[WC] HfZr₂N₃ (#139), (001)-oriented surface, film 20.6 angstroms in thickness (remark: doubtful: it includes the strain energy of another functional's geometry): surface energy γ = 1.76 J/m2